The etch step (*Si)2(*SiH)Si(CH3) + H2O(g) → (*Si)2Si(CH3)(OH) + *SiH2 (H2O breaking the Si-Si dimer bond) on H-terminated Si(100)-(2×1) (one H per dimer atom) (periodic slab with a lateral area of 1.18 nm²) was studied in r2SCAN+rVV10, where its vibrational zero-point correction to ΔE‡ with respect to the pre-reaction adsorption complex equals -0.02 eV, its zero-point vibrational energy (ZPVE) contribution to the transition state energy relative to isolated reactants equals 0.03 eV, its zero-point contribution to the adsorption energy of the reactant equals 0.04 eV and its ΔZPE of reaction, from isolated reactants to product equals 0.01 eV.